Crystal  Symmetry  System  Theory  Remark  Work function φ [eV]
In₂Te(100)  No. 63  6.5 Å thick film  r²SCAN+SOC  -  4.24
AlZn₂Au₄Mg(101̄0)  No. 166  5.2 Å thick film  HSE06  -  4.54
AuPt₂Sr₆(112̄0)  No. 162  14.8 Å thick film  HSE06  -  2.58
NiIrTiSc(110)  No. 216  6.6 Å thick film  HISS+SOC  -  4.01
YZr3C2S2  P3m1  (11-20) surface, 5.2 Å film  HSE06  -  2.95
SnGaAu₂La(100)  No. 129  4.5 Å thick film  PBEsol  -  3.92
Ag₂Pd(100)  No. 62  11.5 Å thick film  PBEsol  -  4.58
MnSrSb₂(101)  No. 129  12.2 Å thick film  mBEEF  not the ground state  4.31